{"compound": "α-quartz SiO2(0001) slab carrying 9.7 geminal silanols per nm², onto which 2.8 HCl per nm² were placed", "system": "one impact of a neutral 25 eV Ar atom, impinging along the normal, aimed 0.1 Å from the highest Si, with the line 1.83 Å from an H atom 1.2 Å over the top and 1.46 Å from an H atom 0.7 Å over the top, surface at 0 K", "method": "r²SCAN molecular dynamics", "remark": "the total energy wasn't well conserved; one trajectory, not a mean", "final kinetic energy of the remaining atoms after 415 fs [eV]": 4.81, "final ΔE_pot (t = 415 fs) [eV]": 9.43, "heat carried away to the surrounding material via damping during the entire 415 fs simulation [eV]": 10.50}
{"compound": "N replacing O near the interface of an amorphous SiO2 layer on amorphous InGaZnO4", "system": "d = 3.0 Å from interface 1 into a-InGaZnO4, first shell 1 Ga / 1 In / 2 Zn", "method": "DFT-HSE06", "remark": "one site in one model", "total spin magnetisation in charge state 0 [Bohr magnetons]": 1, "shortest bond length of the N atom, to Ga, charge state 0 [Å]": 1.909, "IAO charge on the nitrogen atom (q = 0) [e]": -0.84, "Hirshfeld spin moment of the N atom carrying the most spin, charge state 0 [Bohr magnetons]": 0.79}
{"compound": "Si0.5Ge0.5(100)-(2×1) with the dangling bond of every dimer atom saturated by one H", "system": "surface Si atom (bonded to 3 Ge, and to Ti of the adsorbate; level with the adsorbate-free surface's top heavy atom) beside the adsorbed product of the step Si-H* + TiCl4 → Si-TiCl3* + HCl, at a coverage of 0.82/nm²", "method": "r²SCAN+rVV10", "remark": "one random arrangement of the alloy; the product may have lower forms", "min. Si-Ge bond distance [Å]": 2.40, "maximum Si–Ge bond length [Å]": 2.46, "Si(surface)-Ti(adsorbate) bond distance [Å]": 2.52}
{"compound": "Ir3Li", "space_group": "Imm2", "method": "LAK", "remark": "not checked against measurements", "G/A (ballistic) across (001) [×10¹⁵ S/m²]": 0.820, "G/A (ballistic) across (100) [×10¹⁵ S/m²]": 1.15, "G/A (ballistic) across (010) [×10¹⁵ S/m²]": 0.696, "G/A (ballistic) across (110) [×10¹⁵ S/m²]": 1.14, "G/A (ballistic) across (101) [×10¹⁵ S/m²]": 1.09, "G/A (ballistic) across (011) [×10¹⁵ S/m²]": 0.826}
{"compound": "amorphous In-Ga-Zn oxide (In:Ga:Zn = 3:2:1)", "system": "O atom (bonded to 2 In and 1 Ga; 2.73 Å from the defect) at interstitial H (charge +1; as a hydroxyl; nearest metals Zn at 2.3 Å, Ga at 2.4 Å, In at 2.6 Å, Ga at 3.0 Å and In at 3.0 Å)", "method": "DFT-r2SCAN", "remark": "not checked against measurements; a learned potential made the glass; without the cell's charged background, about 0.2 eV higher per unit of positive charge; with the core hole its sign may differ", "initial-state O 1s core-level binding energy shift relative to the O average in the defect-free film [eV]": 0.19, "O 1s BE shift (initial state only, same atom, defective minus pristine) [eV]": 0.23}
{"compound": "W-doped rutile GeO2 (P42/mnm) with 4.17% of the Ge sites substituted (1.5×10²¹ cm⁻³)", "system": "neutral-dopant supercell, cell held at the pristine r2SCAN lattice, point symmetry mmm at the site, spin-orbit coupling omitted", "method": "DFT-r2SCAN", "remark": "not checked against measurements; another form is close in energy, and other methods may prefer it; dopant states pin the Fermi level, so the carrier count is an estimate", "VBM shift upon doping, with host-core alignment [eV]": -0.029, "VBM spectral weight [%]": 99, "W character of the VBM [%]": 0.1, "minority-spin VBM minus majority-spin VBM [eV]": 0.010, "ΔEC on doping (host-core aligned) [eV]": 0.174, "CBM spectral weight [%]": 94}
{"compound": "RuHCl3* → RuCl3* + H* on Al/Ru-terminated RuAl(110)", "method": "rev-vdW-DF2", "remark": "this method puts whole depositions too far uphill", "reaction energy with each species adsorbed separately [eV]": 0.13}
{"compound": "equiatomic cobalt-iron", "space_group": "Pm-3m", "system": "tensile loading in the [110] direction, uniaxial stress state", "method": "DFT-PBEsol", "tensile Cauchy stress σ at a strain of 1% [GPa]": 2.74, "tensile Cauchy stress σ at a strain of 2.5% [GPa]": 6.84, "tensile Cauchy stress σ at a strain of 5% [GPa]": 13.2, "tensile Cauchy stress σ at a strain of 7.5% [GPa]": 19.0, "tensile Cauchy stress σ at a strain of 10% [GPa]": 24.2, "tensile Cauchy stress σ at a strain of 12.5% [GPa]": 28.9}
{"compound": "Ga DB (As_2O back-bonded) near Al2O3/In0.5Ga0.5As(001) with cation termination", "system": "0.5 Å into the In0.5Ga0.5As from interface 2, the lower cation-terminated (001) face of In0.5Ga0.5As against Al2O3, total charge 0, reaction: Ga-F + H2O → Ga-OH + HF", "method": "HISS", "remark": "one path at one site in one model; an end point may not be fully relaxed; the path dips below its start; the path dips below its end; not checked against measurements", "energy of the final state relative to the initial state [eV]": -0.18}
{"compound": "Al(dmap)(CH3)2 adsorbed on Al/Cu-terminated θ-CuAl2(101)", "system": "dmap: 1-dimethylamino-2-propoxide", "method": "detailed balance with unit sticking on rev-vdW-DF2", "remark": "this method missed its lab check on binding energies", "log₁₀ of the desorption rate coefficient in s⁻¹ at 200 °C": 3.2, "log₁₀ of the desorption rate coefficient in s⁻¹ at 300 °C": 5.8, "log₁₀ of the desorption rate coefficient in s⁻¹ at 400 °C": 7.5}
{"compound": "amorphous-phase ZrSiO4", "system": "one H2O molecule", "method": "transition-state theory on r²SCAN on r²SCAN+rVV10 geometries", "remark": "not checked against measurements; a learned potential made the glass; for the intact gas, which may also react with the glass; uncertain by an order of magnitude or more; a real film may be far more permeable; in some cells one of the path's saddles is unconfirmed, so the barrier may be too low, or a lower path may be missing", "log10 P (P in mol m⁻¹ s⁻¹ Pa⁻¹, dilute gas, 200 °C, median of 5 cells)": -24.7, "log10 P (P in mol m⁻¹ s⁻¹ Pa⁻¹, dilute gas, 400 °C, median of 5 cells)": -22.1, "log10 P (P in mol m⁻¹ s⁻¹ Pa⁻¹, dilute gas, 900 °C, median of 5 cells)": -19.3}
{"compound": "amorphous In-Ga-Zn-O (In:Ga:Zn = 2:1:2)", "system": "O atom (bonded to 1 Ga and 2 Zn; to 1 In, 1 Ga and 2 Zn without the defect; 2.77 Å from the defect) at interstitial H (charge -1; as a hydroxyl; nearest metals Ga at 2.3 Å, Zn at 2.4 Å, In at 2.9 Å, Zn at 3.1 Å and In at 3.3 Å)", "method": "DFT-r2SCAN", "remark": "not checked against measurements; a learned potential made the glass; the structure isn't a minimum in HSE06; metals trap two of the electrons, and in HSE06 such forms are almost never as stable as charge +1; includes a lasting rearrangement of the glass; without the cell's charged background, about 0.2 eV higher per unit of positive charge; with the core hole its sign may differ", "initial-state O 1s core-level binding energy shift relative to the O average in the defect-free film [eV]": -0.77, "O 1s BE shift (initial state only, same atom, defective minus pristine) [eV]": -0.45}
{"compound": "one F atom on free-standing monolayer h-BN with a 21.8° tilt boundary of pentagons and heptagons, with N-N bonds", "system": "the relaxed defect's two sides differ, and one is called the upper", "method": "r²SCAN+rVV10", "remark": "barely checked against measurements", "binding energy at the most stable site (relative to the free atom, positive if bound) [eV]": 3.15, "deepest-site energy referenced to half the gas-phase F2 energy, negative if favorable [eV]": -2.31, "energy of the deepest site relative to adsorption on the pristine sheet [eV]": -1.52}
{"compound": "InGaZnO4 (amorphous, low density, 4.75 g/cm³)", "system": "O vacancy holding one H (charge 0; as H on metal; the missing O was bonded to 1 In and 3 Zn; nearest metals Zn at 1.8 Å, Zn at 1.9 Å, In at 2.1 Å, Zn at 2.3 Å and Zn at 3.4 Å)", "method": "HSE06 on r²SCAN geometries", "remark": "not checked against measurements; a learned potential made the glass; this form is never the stable one in HSE06", "root-mean-square width of the entire electron spin resonance spectrum arising from indium, gallium and hydrogen hyperfine interactions [mT]": 10.4, "standard deviation of the full EPR spectrum due to In, Ga and H hyperfine splittings excluding the largest-contributing nucleus [mT]": 6.9, "spin delocalization (participation ratio, fraction of the ~170-atom cell)": 0.040}
{"compound": "Nb substituting for W in amorphous W36Si14N50", "system": "sample mean, one value per site", "method": "DFT-r2SCAN", "remark": "not checked against measurements; a learned potential made the glass; sites were chosen for an easy hop of the host's atom", "binding energy to a neighboring W vacancy (positive = attractive) [eV]": 0.20, "hopping barrier to a neighbouring vacant W site [eV]": 1.19, "ΔQ relative to W self-diffusion (ΔEm − Eb, vacancy mechanism, Eb > 0 for attraction) [eV]": -0.49}
{"compound": "O vacancy plus H close to the interface between orthorhombic-phase Hf0.5Zr0.5O2(100) and amorphous SiO2", "system": "located 3.0 Å inside the orthorhombic Hf0.5Zr0.5O2 layer from interface 1", "method": "TASK", "remark": "one site in one model; a metastable level in HSE06; the passivant doesn't stay bonded at the defect; a nearby site is lower; a lower state of another sort isn't counted; its depth differs with its charge; the same calculation in HSE06 missed its lab check", "ε(+3/+2) above the valence band of orthorhombic-phase Hf0.5Zr0.5O2 [eV]": 4.22}